TaMoGe2Si2 (space group Amm2) by MACE-MPA-0 (machine-learned potential) -> formation energy -0.3 eV per atom
SrHfSb2S2 (space group P4mm) by PET-OMAD-S (machine-learned potential) -> formation energy -1.0 eV per atom